With PBE, we obtain for AuNiMn2As2 (space group #160) an E_f of -0.07 eV/atom.
With LDA, we obtain for Bi2GaIn (space group #160) ((0001) in-plane biaxial strain of +1.6%, no out-of-plane cell relaxation) an average nearest-neighbor distance of 2.783 Å, a shortest In–neighbor distance in the first coordination shell of 2.872 Å and a longest In bond length in the first coordination shell of 2.899 Å.